| Formula | Space group | System | Theory | Density of states within about 0.2 eV of the Fermi level [states/eV per atom] |
|---|---|---|---|---|
| Zr2O | Pnnm | (110) surface, 11.4 Å film | hybrid DFT (HSE06) | 0.501 |
| NbCo intermetallic | Pnma, orthorhombic | - | DFT (LDA) | 0.714 |
| Ca2Au2Al intermetallic | - | slab cut parallel to the (100) plane, ~15 Å thick, indexed on the ordered crystal's axes | hybrid DFT (HSE06) | 0.407 |
| perovskite CaNbO3 (1 0 0) | - | thickness t = 11.3 Å | DFT (r2SCAN) | 0.422 |